Calculated properties

SCAN predicts that Co_Pt in pyrite platinum diphosphide (1 of 8 replaced) (remark: doubtful: it includes the strain energy of another functional's geometry) has an energy of substitution of 1.7 eV.